{"formula": "bare (0001) face of ruthenium", "case": "inhibitor layer of FC6H4NH2 (bound by FC6H4NH2 → C6H5NF* + ½ H2), 1.57 nm² cell, 0.6 molecules per nm²", "xc": "r2SCAN+rVV10", "fractional coverage based on van der Waals radii": 0.26, "largest pinhole diameter [Å]": 7.9, "mean molecular height above the surface, measured to the topmost atom [Å]": 2.8}